Simulation summary

We ran r²SCAN on Nb₃GeO₆ (P6₃22, no. 182) and found that its volumetric mass density is 5.636 g cm⁻³, its average nearest-neighbor distance is 2.120 Å, its a-axis lattice constant is 5.085 Å, its c is 11.77 Å and its mean bond length between the Ge site and its 6 nearest neighbours is 2.353 Å.

When TaCo₄Au (F4̄3m, no. 216) is calculated with GGA-PBEsol, the density of electronic states g(E) within roughly 0.2 eV on either side of the Fermi level is 1.467 states/eV per atom, the spin polarisation of the electronic states near the Fermi level is -59.39 %, the isotropic shear modulus μ (Hill approximation) is 107.1 GPa, the Young's modulus (Voigt–Reuss–Hill average) is 280.3 GPa, the elastic stiffness c11 is 378.8 GPa and the elastic stiffness c12 is 176.1 GPa.